Simulation summary

compound & symmetry & case & theory & surface energy σ [J m⁻²] \\
\hline
Sc2Rh3Ge5 & Cmc2_1 & (041)-oriented surface & r²SCAN & 1.27 \\